DFT results

Mn3Co (space group I4/mmm) | r2SCAN | EFG Vzz (Co): -0.85 ×10²¹ V/m² | ηQ(Co): 0.00 | Co NQCC (absolute value): 8.64 MHz | highest nuclear quadrupole resonance frequency of cobalt: 1.85 MHz
double perovskite Sr2InReO6 | r2SCAN shifted to the HSE06 gap | long-wavelength refractive index: 2.39 | ε∞: 5.71 | n at 589 nm: 1.07 | birefringence in the long-wavelength limit: 0.166 | birefringence (λ = 589 nm): 0.599 | E_onset (direct absorption, α = 1/μm): 1.47 eV
BaCaPd2 (space group Amm2) | r2SCAN | unscreened intraband plasma energy: 1.72 eV | lowest unscreened intraband plasma energy over electric-field directions: 1.26 eV | first (lowest) plasmon energy: 6.31 eV | negative of the ratio of the real to the imaginary part of the permittivity at 633 nm: 0.04 | solar absorptance of an opaque sample: 50 % | visible light transmittance of a 10 nm film: 38 %
LaMgGa (space group Pnma) | r2SCAN | La–Ga nearest-neighbor distance: 3.02 Å | Mg–Ga nearest-neighbor distance: 3.25 Å
TaPtCu (space group P-6m2) | r2SCAN | mean interband ε″ (800–2500 nm): 21
Sr2RuGa3 (space group P63/mmc) | r2SCAN | ⟨V_Bader⟩(Sr): 18.9 Å3 | ⟨V_Bader⟩(Ru): 24.4 Å3 | ⟨V_Bader⟩(Ga): 22.5 Å3
PdPt3B2 (space group Pm) | r2SCAN | mean Bader charge on palladium atoms: 0.06 e | mean Bader charge on platinum atoms: -0.28 e | mean Bader charge on boron atoms: 0.39 e
La8CoPt2 (space group C2/m) | r2SCAN | Weiss temperature: 30 K
Ca2Rh2Sn (space group P4/mbm) | r2SCAN | mean Bader charge on calcium atoms: 1.32 e | mean Bader charge on rhodium atoms: -1.15 e | mean Bader charge on tin atoms: -0.34 e
Y4ScZn5 (space group P4/mmm) | r2SCAN | volume-normalised absorption cross-section of a small spherical particle in water over 400–700 nm: 16 μm²/μm³ | volume-normalised absorption cross-section of a small spherical particle in water over 700–1350 nm: 6.7 μm²/μm³
AuNb4P2S20 (space group C2/c) | r2SCAN+rVV10 | ΔEf: -0.67 eV per atom
BiPaSi2O8 (space group I-4m2) | HSE06 | calculated Eg: 3.53 eV